Task: estimate the r2SCAN meta-GGA result for intermetallic AgCuAl [C2/m, No. 12] (ε_biax = +3% in the (001) plane).
Answer: volume per atom 14.5 Å³ per atom